DFT results

Calculations on SrC2N2O2 (space group C2/c) with HSE06@PBE yield a theoretical direct gap E_g,dir of 7.106 eV.

Calculations on monoclinic Cs₂Zn₂Sb₂SeS₅ (space group Cm) with PBE+D3(BJ) (remark: doubtful) yield an effective mass of electrons of 0.26 m_e.

Calculations on hexagonal RuZrN₂ (space group P6̄m2) with PET-OMat-S (machine-learned potential) yield a formation enthalpy of -0.22 eV per atom.

With DFT (PBE), we obtain for orthorhombic IrNiC (space group Fdd2) a cell volume per atom of 11.3 A^3/atom.

With revPBE, we obtain for trigonal Hf₃Nb₃Al₂C₄ (space group P3̄m1) (uniaxial strain ∥ [0001]: +1.5%) a density of electronic states g(E) within roughly 0.4 eV on either side of the Fermi level of 0.313 states/eV per atom.

Calculations on rhombohedral LiCu₃O₂ (space group R3̄m) with r2SCAN+rVV10 yield a theoretical direct gap E_g,dir of 1.465 eV.

Calculations on Ag2ZnSnS4 (space group I-42m) (+1.5% biaxial strain in the (110) plane) with PET-MAD-S 1.6 (machine-learned potential) yield a cell volume per atom of 23.3 A^3/atom.

With DFT (PBE), we obtain for an isolated sheet of W₂MoS₆ a valence band maximum below the vacuum level of 5.76 eV.

Calculations on monoclinic GeSi₇ (space group Cm) (initial structure: P1) with DFT (PBEsol) yield a formation enthalpy of 0.01 eV per atom.

Calculations on PtAgCuIn (space group Pmmm) with SevenNet-l3i5 (machine-learned potential) yield a cell volume per atom of 16.6 A^3/atom.

With DFT (PBEsol), we obtain for trigonal Cu₂InAlO₄ (space group P3̄m1) (biaxial ε_∥ = +1.6%, (0001) plane) an effective mass of electrons of 0.54 m_e.

Calculations on monoclinic MnSbSe₂I (space group C2/m) ((001)-plane biaxial strain: +4.5%, cell clamped out of plane) with DFT (PBE) yield a net spin moment of 1.00 μ_B/atom.